We ran r2SCAN+rVV10 on a neutral Mn-on-Pt antisite defect (Mn_Pt) in MnIrPt2 (space group P4/mmm) (supercell of 32 atoms) and found that its D(E) averaged from about 0.4 eV below to about 0.4 eV above EF is 0.736 states/eV per atom, its spin polarisation near the Fermi level is 5.88 %, its total spin magnetic moment of the cell is 2.962 μB and its largest atomic spin magnetic moment is 3.964 μB. When LiCu3MnSe4 (space group P-43m) is calculated with OFR2, the D(E) averaged from about 0.4 eV below to about 0.4 eV above EF is 0.451 states/eV per atom, the spin polarisation near the Fermi level is 77.65 % and the largest atomic spin magnetic moment is 3.315 μB. When C15 LaPt2 (space group Fd-3m) is calculated with PBEsol, the D(E) averaged from about 0.4 eV below to about 0.4 eV above EF is 0.490 states/eV per atom. When a neutral S vacancy (next to 2 Hf and 1 Zr) in Hf2ZrTaS8 (space group C2/m) (36-atom cell) is calculated with r2SCAN+D3(BJ), the D(E) averaged from about 0.4 eV below to about 0.4 eV above EF is 0.371 states/eV per atom. When PtCu6Zn (space group P-6m2) is calculated with PBEsol, the D(E) averaged from about 0.4 eV below to about 0.4 eV above EF is 0.349 states/eV per atom. When Cr substituting for Pd (site 1 of 2) in Pd3NiSe4 (space group P42/m) (1 in 12) is calculated with HSE06 (remark: doubtful: the average over energy may be far from the value at the Fermi level itself, and can even change the other way), the D(E) averaged from about 0.4 eV below to about 0.4 eV above EF is 0.034 states/eV per atom and the spin polarisation near the Fermi level is 11.35 %. When Ti3Te (space group Pm-3n) is calculated with LDA, the D(E) averaged from about 0.4 eV below to about 0.4 eV above EF is 1.390 states/eV per atom. We ran PBEsol on ScGe2 (space group P2_1/m) and found that its D(E) averaged from about 0.4 eV below to about 0.4 eV above EF is 0.413 states/eV per atom, its shear modulus (VRH average) is 65.97 GPa, its VRH-averaged elastic modulus E is 158.9 GPa, its VRH Poisson's ratio is 0.204, its longitudinal acoustic velocity (polycrystalline average) is 5.477 km s⁻¹ and its polycrystalline transverse sound velocity is 3.338 km s⁻¹. When MAX-phase Ti2GaC is calculated with WC, the D(E) averaged from about 0.4 eV below to about 0.4 eV above EF is 0.393 states/eV per atom. We ran r²SCAN on a neutral Y vacancy (site 2 of 2) in La12Y3Sc (space group P4/mmm) (32-atom cell) and found that its D(E) averaged from about 0.4 eV below to about 0.4 eV above EF is 1.453 states/eV per atom. When La3Rh2 (space group R-3) is calculated with LDA, the D(E) averaged from about 0.4 eV below to about 0.4 eV above EF is 0.841 states/eV per atom. When a Na substitutional on Zr (Na_Zr) (site 1 of 2) in ordered Zr0.8Ti0.2C (space group C2/m) (1 out of 12) is calculated with HSE12s, the D(E) averaged from about 0.4 eV below to about 0.4 eV above EF is 0.262 states/eV per atom.